C2PbSi7 (#44) / rMS-RPBEl / formation energy 0.36 eV per atom
Hf2Sn3Ti3Zr (#38) / r2SCAN meta-GGA / formation energy -0.43 eV per atom
La2Co2Sn (R-3m) / DFT (PBEsol) / formation energy -0.16 eV per atom
GeS4Zn3 (#25) / r2SCAN meta-GGA / formation energy -0.67 eV per atom